First-principles data

We ran PET-OMAD-S (machine-learned potential) on PbGeO4 in I41md (remark: doubtful: the cell and its end members may not have kept one structure) and found that its energy of mixing from PbO2 and GeO2 in the P42/mnm structure is 90.36 meV/atom.